- ZnFeVO4 (C2/m): r2SCAN+U effective mass of electrons 2.10 m_0